monoclinic AlRuO4 in P21/c, No. 14 | a test of r2SCAN's magnetic order (no splitting calculated) | HSE06 mean altermagnetic band splitting 0.000 eV
tetragonal LiNiCrF6 in P42nm, No. 102 | a test of r2SCAN+U's magnetic order (no splitting calculated) | HSE06 mean altermagnetic band splitting 0.000 eV
orthorhombic BeCoO2 in Pna21, No. 33 | a test of r2SCAN+U's magnetic order (no splitting calculated) | HSE06 mean altermagnetic band splitting 0.000 eV
monoclinic CuMn(TeO3)2 in P21/c, No. 14 | a test of r2SCAN's magnetic order (no splitting calculated) | HSE06 mean altermagnetic band splitting 0.000 eV
orthorhombic RbMn2P2H in Cmcm, No. 63 | a test of r2SCAN's magnetic order (no splitting calculated) | HSE06 mean altermagnetic band splitting 0.000 eV
monoclinic Fe(OH)2F in Cc, No. 9 | a study of an altermagnet's splitting in HSE06 (with r2SCAN+U's k-mesh correction) | HSE06 mean altermagnetic band splitting 0.052 eV
RuCl2F2 in P21/c | a test of r2SCAN+rVV10's magnetic order (no splitting calculated) | HSE06 mean altermagnetic band splitting 0.000 eV
orthorhombic BaAgRuO5 in Imma, No. 74 | a test of r2SCAN's magnetic order (no splitting calculated) | HSE06 mean altermagnetic band splitting 0.000 eV